Computed values

When the addition MoO₂I₂(g) + SiH₄(g) → MoO(SiH₃)(OH)I₂(g) is calculated with ωB97M-V//ωB97X-D3(BJ), the ratio of the Eckart tunneling-corrected to the uncorrected rate constant for the highest TS at 100 °C is 5.9, the ratio of the Eckart tunneling-corrected to the uncorrected rate constant for the highest TS at 200 °C is 2.6, the ratio of the Eckart tunneling-corrected to the uncorrected rate constant for the highest TS at 300 °C is 1.9 and the ratio of the Eckart tunneling-corrected to the uncorrected rate constant for the highest TS at 400 °C is 1.5.

We ran ωB97M-V//ωB97X-D3(BJ) on the gas-phase oxidative addition WCp2 + SiH2Cl2 → WH(SiHCl2)Cp2 and found that its triplet-path quantum tunneling correction factor (Eckart method, highest TS, T = 100 °C) is 1, its triplet-path quantum tunneling correction factor (Eckart method, highest TS, T = 200 °C) is 1, its triplet-path quantum tunneling correction factor (Eckart method, highest TS, T = 300 °C) is 1 and its triplet-path quantum tunneling correction factor (Eckart method, highest TS, T = 400 °C) is 1.

When the gas-phase oxidative addition Pt(CH3)2(cod) + SiH4 → PtH(SiH3)(CH3)2(cod) (cod: 1,5-cyclooctadiene) is calculated with ωB97M-V//ωB97X-D3(BJ), the ratio of the Eckart tunneling-corrected to the uncorrected rate constant for the highest TS at 100 °C is 1, the ratio of the Eckart tunneling-corrected to the uncorrected rate constant for the highest TS at 200 °C is 1, the ratio of the Eckart tunneling-corrected to the uncorrected rate constant for the highest TS at 300 °C is 1 and the ratio of the Eckart tunneling-corrected to the uncorrected rate constant for the highest TS at 400 °C is 1.

We ran ωB97M-V//ωB97X-D3(BJ) on the homogeneous gas-phase protolytic reaction between MoOF₄ and HCl producing MoOClF₃ and HF and found that its ratio of the Eckart tunneling-corrected to the uncorrected rate constant for the highest TS at 100 °C is 1.1, its ratio of the Eckart tunneling-corrected to the uncorrected rate constant for the highest TS at 200 °C is 1.1, its ratio of the Eckart tunneling-corrected to the uncorrected rate constant for the highest TS at 300 °C is 1.1 and its ratio of the Eckart tunneling-corrected to the uncorrected rate constant for the highest TS at 400 °C is 1.

When the gas-phase ligand-exchange reaction RuCl₄ + BH₃ → RuHCl₃ + BH₂Cl is calculated with ωB97M-V//ωB97X-D3(BJ), the ratio of the Eckart tunneling-corrected to the uncorrected rate constant for the highest TS at 100 °C is 1, the ratio of the Eckart tunneling-corrected to the uncorrected rate constant for the highest TS at 200 °C is 1, the ratio of the Eckart tunneling-corrected to the uncorrected rate constant for the highest TS at 300 °C is 1 and the ratio of the Eckart tunneling-corrected to the uncorrected rate constant for the highest TS at 400 °C is 1.

We ran ωB97M-V//ωB97X-D3(BJ) on the gas-phase reaction HfI4 + HOSiH2OSiH2OH → Hf(OSiH2OSiH2OH)I3 + HI (path: proton relay through the neighboring OH; second reactant: a molecular model of a pair of neighbouring silanols; surface modeled: silica) and found that its ratio of the Eckart tunneling-corrected to the uncorrected rate constant for the highest TS at 100 °C is 1, its ratio of the Eckart tunneling-corrected to the uncorrected rate constant for the highest TS at 200 °C is 1, its ratio of the Eckart tunneling-corrected to the uncorrected rate constant for the highest TS at 300 °C is 1 and its ratio of the Eckart tunneling-corrected to the uncorrected rate constant for the highest TS at 400 °C is 1.

We ran ωB97M-V//ωB97X-D3(BJ) on the gas-phase ligand exchange Ru(EtCp)(dmpd) + AlH3 → RuH(EtCp) + AlH2(dmpd) (dmpd: 2,4-dimethylpentadienyl) and found that its ratio of the Eckart tunneling-corrected to the uncorrected rate constant for the highest TS at 100 °C is 1, its ratio of the Eckart tunneling-corrected to the uncorrected rate constant for the highest TS at 200 °C is 1, its ratio of the Eckart tunneling-corrected to the uncorrected rate constant for the highest TS at 300 °C is 1 and its ratio of the Eckart tunneling-corrected to the uncorrected rate constant for the highest TS at 400 °C is 1.

We ran ωB97M-V//ωB97X-D3(BJ) on the gas-phase oxidative addition Ir(C2H4)(acac) + H2O → IrH(C2H4)(acac)(OH) (acac: acetylacetonate) and found that its ratio of the Eckart tunneling-corrected to the uncorrected rate constant for the highest TS at 100 °C is 1, its ratio of the Eckart tunneling-corrected to the uncorrected rate constant for the highest TS at 200 °C is 1, its ratio of the Eckart tunneling-corrected to the uncorrected rate constant for the highest TS at 300 °C is 1 and its ratio of the Eckart tunneling-corrected to the uncorrected rate constant for the highest TS at 400 °C is 1.

We ran ωB97M-V//ωB97X-D3(BJ) on the homogeneous gas-phase protolytic reaction between SiH₂Cl₂ and HI producing SiH₂ClI and HCl and found that its ratio of the Eckart tunneling-corrected to the uncorrected rate constant for the highest TS at 100 °C is 1, its ratio of the Eckart tunneling-corrected to the uncorrected rate constant for the highest TS at 200 °C is 1, its ratio of the Eckart tunneling-corrected to the uncorrected rate constant for the highest TS at 300 °C is 1 and its ratio of the Eckart tunneling-corrected to the uncorrected rate constant for the highest TS at 400 °C is 1.

When the gas-phase abstraction reaction of MoOF₄ with CH₃ to give MoOF₃ and CH₃F is calculated with ωB97M-V//ωB97X-D3(BJ), the ratio of the Eckart tunneling-corrected to the uncorrected rate constant for the highest TS at 100 °C is 1.6, the ratio of the Eckart tunneling-corrected to the uncorrected rate constant for the highest TS at 200 °C is 1.3, the ratio of the Eckart tunneling-corrected to the uncorrected rate constant for the highest TS at 300 °C is 1.2 and the ratio of the Eckart tunneling-corrected to the uncorrected rate constant for the highest TS at 400 °C is 1.1.

When the gas-phase reaction between SiHCl₃ and atomic Cl yielding SiCl₃ and HCl by abstraction is calculated with ωB97M-V//ωB97X-D3(BJ), the ratio of the Eckart tunneling-corrected to the uncorrected rate constant for the highest TS at 100 °C is 1, the ratio of the Eckart tunneling-corrected to the uncorrected rate constant for the highest TS at 200 °C is 1, the ratio of the Eckart tunneling-corrected to the uncorrected rate constant for the highest TS at 300 °C is 1 and the ratio of the Eckart tunneling-corrected to the uncorrected rate constant for the highest TS at 400 °C is 1.

When the gas-phase reaction Ru(chd)(CO)2 + SiH3NHSiH3 → RuH(N(SiH3)2)(chd)(CO)2 (second reactant: a molecular model of an imide bridge; surface modeled: silicon nitride; chd: 1,3-cyclohexadiene) is calculated with ωB97M-V//ωB97X-D3(BJ), the ratio of the Eckart tunneling-corrected to the uncorrected rate constant for the highest TS at 100 °C is 2.2, the ratio of the Eckart tunneling-corrected to the uncorrected rate constant for the highest TS at 200 °C is 1.6, the ratio of the Eckart tunneling-corrected to the uncorrected rate constant for the highest TS at 300 °C is 1.4 and the ratio of the Eckart tunneling-corrected to the uncorrected rate constant for the highest TS at 400 °C is 1.3.

When the reaction of TaF₅ with SiHCl₃ to form Ta(SiCl₃)F₄ and HF in the gas phase is calculated with ωB97M-V//ωB97X-D3(BJ), the ratio of the Eckart tunneling-corrected to the uncorrected rate constant for the highest TS at 100 °C is 1, the ratio of the Eckart tunneling-corrected to the uncorrected rate constant for the highest TS at 200 °C is 1, the ratio of the Eckart tunneling-corrected to the uncorrected rate constant for the highest TS at 300 °C is 1 and the ratio of the Eckart tunneling-corrected to the uncorrected rate constant for the highest TS at 400 °C is 1.

When the gas-phase ligand exchange Co(CH2CHCH2)(CO)3 + Zn(C2H5)2 → Co(C2H5)(CO)3 + Zn(CH2CHCH2)(C2H5) is calculated with ωB97M-V//ωB97X-D3(BJ), the ratio of the Eckart tunneling-corrected to the uncorrected rate constant for the highest TS at 100 °C is 1, the ratio of the Eckart tunneling-corrected to the uncorrected rate constant for the highest TS at 200 °C is 1, the ratio of the Eckart tunneling-corrected to the uncorrected rate constant for the highest TS at 300 °C is 1 and the ratio of the Eckart tunneling-corrected to the uncorrected rate constant for the highest TS at 400 °C is 1.

When the gas-phase reaction MoH2Cp2 + B(OH)(OSiH3)2 → MoH(OB(OSiH3)2)Cp2 + H2 (second reactant: a molecular model of boron's hydroxyl; surface modeled: silica) is calculated with ωB97M-V//ωB97X-D3(BJ), the ratio of the Eckart tunneling-corrected to the uncorrected rate constant for the highest TS at 100 °C is 1.2, the ratio of the Eckart tunneling-corrected to the uncorrected rate constant for the highest TS at 200 °C is 1.1, the ratio of the Eckart tunneling-corrected to the uncorrected rate constant for the highest TS at 300 °C is 1.1 and the ratio of the Eckart tunneling-corrected to the uncorrected rate constant for the highest TS at 400 °C is 1.1.

When the homogeneous gas-phase protolytic reaction between MoOCl₄ and H₂O₂ producing MoO(OOH)Cl₃ and HCl is calculated with ωB97M-V//ωB97X-D3(BJ), the ratio of the Eckart tunneling-corrected to the uncorrected rate constant for the highest TS at 100 °C is 1.6, the ratio of the Eckart tunneling-corrected to the uncorrected rate constant for the highest TS at 200 °C is 1.3, the ratio of the Eckart tunneling-corrected to the uncorrected rate constant for the highest TS at 300 °C is 1.2 and the ratio of the Eckart tunneling-corrected to the uncorrected rate constant for the highest TS at 400 °C is 1.2.

We ran ωB97M-V//ωB97X-D3(BJ) on the reaction of CrO₂Cl₂ with Si₂H₆ to form CrO₂(SiH₃)Cl and SiH₃Cl in the gas phase and found that its ratio of the Eckart tunneling-corrected to the uncorrected rate constant for the highest TS at 100 °C is 1, its ratio of the Eckart tunneling-corrected to the uncorrected rate constant for the highest TS at 200 °C is 1, its ratio of the Eckart tunneling-corrected to the uncorrected rate constant for the highest TS at 300 °C is 1 and its ratio of the Eckart tunneling-corrected to the uncorrected rate constant for the highest TS at 400 °C is 1.

We ran ωB97M-V//ωB97X-D3(BJ) on the gas-phase abstraction reaction of AlH(CH₃)₂ with CH₃ to give AlH(CH₂)(CH₃) and CH₄ and found that its ratio of the Eckart tunneling-corrected to the uncorrected rate constant for the highest TS at 100 °C is 8.1, its ratio of the Eckart tunneling-corrected to the uncorrected rate constant for the highest TS at 200 °C is 3.3, its ratio of the Eckart tunneling-corrected to the uncorrected rate constant for the highest TS at 300 °C is 2.2 and its ratio of the Eckart tunneling-corrected to the uncorrected rate constant for the highest TS at 400 °C is 1.8.

When the gas-phase reaction between SiCl(CH₃)₃ and atomic H yielding SiCl(CH₂)(CH₃)₂ and H₂ by abstraction is calculated with ωB97M-V//ωB97X-D3(BJ), the ratio of the Eckart tunneling-corrected to the uncorrected rate constant for the highest TS at 100 °C is 4.4, the ratio of the Eckart tunneling-corrected to the uncorrected rate constant for the highest TS at 200 °C is 2.4, the ratio of the Eckart tunneling-corrected to the uncorrected rate constant for the highest TS at 300 °C is 1.8 and the ratio of the Eckart tunneling-corrected to the uncorrected rate constant for the highest TS at 400 °C is 1.6.

We ran ωB97M-V//ωB97X-D3(BJ) on the addition MoO₂Br₂(g) + SiH₄(g) → MoH(O)(SiH₃O)Br₂(g) and found that its ratio of the Eckart tunneling-corrected to the uncorrected rate constant for the highest TS at 100 °C is 1.1, its ratio of the Eckart tunneling-corrected to the uncorrected rate constant for the highest TS at 200 °C is 1.1, its ratio of the Eckart tunneling-corrected to the uncorrected rate constant for the highest TS at 300 °C is 1 and its ratio of the Eckart tunneling-corrected to the uncorrected rate constant for the highest TS at 400 °C is 1.

When the gas-phase ligand exchange Cu(iPr-amd) + BH3 → CuH + BH2N(C(CH3)(NCH(CH3)2))(CH(CH3)2) (iPr-amd: N,N'-diisopropylacetamidinate) is calculated with ωB97M-V//ωB97X-D3(BJ), the ratio of the Eckart tunneling-corrected to the uncorrected rate constant for the highest TS at 100 °C is 1, the ratio of the Eckart tunneling-corrected to the uncorrected rate constant for the highest TS at 200 °C is 1, the ratio of the Eckart tunneling-corrected to the uncorrected rate constant for the highest TS at 300 °C is 1 and the ratio of the Eckart tunneling-corrected to the uncorrected rate constant for the highest TS at 400 °C is 1.

We ran ωB97M-V//ωB97X-D3(BJ) on the gas-phase addition WOCl4 + HCl → W(OH)Cl5 and found that its ratio of the Eckart tunneling-corrected to the uncorrected rate constant for the highest TS at 100 °C is 4.3, its ratio of the Eckart tunneling-corrected to the uncorrected rate constant for the highest TS at 200 °C is 2.3, its ratio of the Eckart tunneling-corrected to the uncorrected rate constant for the highest TS at 300 °C is 1.8 and its ratio of the Eckart tunneling-corrected to the uncorrected rate constant for the highest TS at 400 °C is 1.5.

We ran ωB97M-V//ωB97X-D3(BJ) on the gas-phase insertion Ta(CH3)3Cl2 + SiH2 → Ta(SiH2CH3)(CH3)2Cl2 and found that its ratio of the Eckart tunneling-corrected to the uncorrected rate constant for the highest TS at 100 °C is 1, its ratio of the Eckart tunneling-corrected to the uncorrected rate constant for the highest TS at 200 °C is 1, its ratio of the Eckart tunneling-corrected to the uncorrected rate constant for the highest TS at 300 °C is 1 and its ratio of the Eckart tunneling-corrected to the uncorrected rate constant for the highest TS at 400 °C is 1.

When the gas-phase reaction Si(CH3)3(OCH3) + cyclo[CH2SiH2CH2SiH2] → Si(CH3)3(CH2SiH2CH2SiH2OCH3) (second reactant: a molecular model of a carbosilane ring of two Si; surface modeled: a low-k organosilicate) is calculated with ωB97M-V//ωB97X-D3(BJ), the ratio of the Eckart tunneling-corrected to the uncorrected rate constant for the highest TS at 100 °C is 1, the ratio of the Eckart tunneling-corrected to the uncorrected rate constant for the highest TS at 200 °C is 1, the ratio of the Eckart tunneling-corrected to the uncorrected rate constant for the highest TS at 300 °C is 1 and the ratio of the Eckart tunneling-corrected to the uncorrected rate constant for the highest TS at 400 °C is 1.

When the gas-phase silylation Rh(C2H4)2(acac) + SiH4 → Rh(C2H4)2(SiH3) + Hacac (Hacac: acetylacetone (enol), acac: acetylacetonate) is calculated with ωB97M-V//ωB97X-D3(BJ), the ratio of the Eckart tunneling-corrected to the uncorrected rate constant for the highest TS at 100 °C is 1.1, the ratio of the Eckart tunneling-corrected to the uncorrected rate constant for the highest TS at 200 °C is 1, the ratio of the Eckart tunneling-corrected to the uncorrected rate constant for the highest TS at 300 °C is 1 and the ratio of the Eckart tunneling-corrected to the uncorrected rate constant for the highest TS at 400 °C is 1.

We ran ωB97M-V//ωB97X-D3(BJ) on the gas-phase protolysis TiI4 + (CH3)2NNH2 → Ti(CH3N(CH3)NH)I3 + HI and found that its ratio of the Eckart tunneling-corrected to the uncorrected rate constant for the highest TS at 100 °C is 1, its ratio of the Eckart tunneling-corrected to the uncorrected rate constant for the highest TS at 200 °C is 1, its ratio of the Eckart tunneling-corrected to the uncorrected rate constant for the highest TS at 300 °C is 1 and its ratio of the Eckart tunneling-corrected to the uncorrected rate constant for the highest TS at 400 °C is 1.

We ran ωB97M-V//ωB97X-D3(BJ) on the gas-phase reaction of RhCl(CO) with N₂H₄ giving the oxidative-addition product Rh(NH₂)₂Cl(CO) and found that its triplet-path quantum tunneling correction factor (Eckart method, highest TS, T = 100 °C) is 1.9, its triplet-path quantum tunneling correction factor (Eckart method, highest TS, T = 200 °C) is 1.4, its triplet-path quantum tunneling correction factor (Eckart method, highest TS, T = 300 °C) is 1.3 and its triplet-path quantum tunneling correction factor (Eckart method, highest TS, T = 400 °C) is 1.2.

We ran ωB97M-V//ωB97X-D3(BJ) on the gas-phase ligand exchange via proton transfer TaCl₅ + (CH₃)₃CNH₂ → Ta((CH₃)₃CNH)Cl₄ + HCl and found that its ratio of the Eckart tunneling-corrected to the uncorrected rate constant for the highest TS at 100 °C is 1.1, its ratio of the Eckart tunneling-corrected to the uncorrected rate constant for the highest TS at 200 °C is 1, its ratio of the Eckart tunneling-corrected to the uncorrected rate constant for the highest TS at 300 °C is 1 and its ratio of the Eckart tunneling-corrected to the uncorrected rate constant for the highest TS at 400 °C is 1.

We ran ωB97M-V//ωB97X-D3(BJ) on the gas-phase ligand exchange Rh(C2H4)2Cp + Al(CH3)3 → Rh(C2H4)2(CH3) + Al(CH3)2Cp and found that its ratio of the Eckart tunneling-corrected to the uncorrected rate constant for the highest TS at 100 °C is 1, its ratio of the Eckart tunneling-corrected to the uncorrected rate constant for the highest TS at 200 °C is 1, its ratio of the Eckart tunneling-corrected to the uncorrected rate constant for the highest TS at 300 °C is 1 and its ratio of the Eckart tunneling-corrected to the uncorrected rate constant for the highest TS at 400 °C is 1.

When the gas-phase abstraction reaction of BCl₃ with SiH₃ to give BCl₂ and SiH₃Cl is calculated with ωB97M-V//ωB97X-D3(BJ), the ratio of the Eckart tunneling-corrected to the uncorrected rate constant for the highest TS at 100 °C is 1, the ratio of the Eckart tunneling-corrected to the uncorrected rate constant for the highest TS at 200 °C is 1, the ratio of the Eckart tunneling-corrected to the uncorrected rate constant for the highest TS at 300 °C is 1 and the ratio of the Eckart tunneling-corrected to the uncorrected rate constant for the highest TS at 400 °C is 1.

When the addition WO₂Cl₂(g) + SiH₄(g) → WH(O)(SiH₃O)Cl₂(g) is calculated with ωB97M-V//ωB97X-D3(BJ), the ratio of the Eckart tunneling-corrected to the uncorrected rate constant for the highest TS at 100 °C is 1.1, the ratio of the Eckart tunneling-corrected to the uncorrected rate constant for the highest TS at 200 °C is 1, the ratio of the Eckart tunneling-corrected to the uncorrected rate constant for the highest TS at 300 °C is 1 and the ratio of the Eckart tunneling-corrected to the uncorrected rate constant for the highest TS at 400 °C is 1.

We ran ωB97M-V//ωB97X-D3(BJ) on the gas-phase abstraction RhCl(PF3)2 + H → Rh(PF3)2 + HCl and found that its ratio of the Eckart tunneling-corrected to the uncorrected rate constant for the highest TS at 100 °C is 1, its ratio of the Eckart tunneling-corrected to the uncorrected rate constant for the highest TS at 200 °C is 1, its ratio of the Eckart tunneling-corrected to the uncorrected rate constant for the highest TS at 300 °C is 1 and its ratio of the Eckart tunneling-corrected to the uncorrected rate constant for the highest TS at 400 °C is 1.